compound	symmetry	case	theory	remark	result	lab value
F3FeLi	Cmc2_1	+2.4% biaxial (001) strain at constant perpendicular cell length	DFT-LDA	-	largest on-site spin moment 3.560 μB; half-trace of the in-plane stress tensor (compression negative) 4.373 GPa	-
cubic AlLaO3	-	under biaxial strain of -1% in the (001) plane	HSE	-	computed energy band gap 4.64 eV	unstrained AlLaO3 (amorphous): band gap 5.6 eV
Al2GaIn3N6	Cm	under biaxial strain of +2.4% in the (001) plane	r²SCAN	-	computed energy band gap 1.27 eV	-
H3MnNa	Pm-3m	-	SevenNet-0 (machine-learned potential)	not the ground state	bulk modulus K 56 GPa	-
BiSbSe3	-	atomically thin sheet, under an in-plane biaxial strain of +1.2%	revPBE	doubtful: it includes the strain energy of another functional's geometry	energy relative to the unstrained structure -7.215 meV atom⁻¹	-
NaO9Sb3	P6/mmm	under biaxial strain of +1% in the (0001) plane	PET-OMat-S (machine-learned potential)	-	V/N 15.1 Å³/atom	-
BaS2	C2/c	+4.5% shear strain between [100] and [010]	GGA-PBE	-	average nearest-neighbor distance 2.477 Å; shortest center-to-vertex distance in the Ba coordination polyhedron 3.161 Å; longest Ba–X distance (X = first-shell neighbor) 3.289 Å	-
BiGa3N2	I-4m2	-	GGA-PBE	-	DOS within ~0.2 eV of E_F 0.325 states/eV per atom	-
CrZrHfN3	P3m1	-	r²SCAN	-	net magnetic moment μ 0.00 μ_B/atom	-
GeMgO4Sn2	-	atomically thin sheet	GGA-PBEsol	doubtful	electron affinity 2.14 eV	-
In2Ni21P6	Fm-3m	-	GGA-PBE	-	net magnetic moment μ 0.00 μ_B/atom	-
Ag5Sr2Zn5	P6mm	-	RPBE	doubtful: it includes the strain energy of another functional's geometry	heat of formation -0.19 eV per atom	-